Computed values

formula, case, functional, remark, result
vacuum-separated ZrO2 (001) slab containing 2 cation layers and constructed from the monoclinic structure (space group P21/c), no adsorbates, LDA on r²SCAN+rVV10 geometries, not checked against measurements; it may have no barrier to the lower form; only metastable, surface energy γ (mean of both faces) 1.99 J m⁻²; energy with respect to the bulk monoclinic (P21/c) phase 1667.5 meV per cation; abs. face-to-face vacuum-level offset 0.03 eV
unsupported 6-cation-layer (001) slab cleaved from ferroelectric o-HfO2 (Pca21), "polar along c, added F⁻/H⁺ ion pairs at 1 per 26 Å² cell, anion on the positive face and cation on the negative", one-shot HSE06 on r²SCAN+rVV10 orbitals and geometries, not checked against measurements, "surface energy γ (mean of both faces, relative to the crystal and free HF at 0 K) 1.20 J m⁻²; relative energy (references: bulk monoclinic P21/c and free HF, 0 K) 398.5 meV per cation; E(parent bulk) − E(monoclinic P21/c bulk) 71.9 meV per cation"
vacuum-separated Hf0.5Zr0.5O2 (101) slab containing 5 cation planes and constructed from the tetragonal structure (space group P42/nmc), "hkl for a 3.6 × 3.6 × 5.2 Å cell, Hf/Zr planes alternating, 2 × (O → NH) per face per 45 Å²", r²SCAN+rVV10, not checked against measurements, "surface energy γ (mean of both faces, relative to the crystal and free NH3 and H2O at 0 K) 2.21 J m⁻²; total energy referenced to the monoclinic (P21/c) bulk crystal and isolated NH3 and H2O at T = 0 K 717.2 meV per cation; E(parent bulk) − E(monoclinic P21/c bulk) 94.9 meV per cation; total-energy change per substitution of NH for O on the bare film, with uptake of NH3 and release of H2O (negative when energetically favoured) 0.991 eV"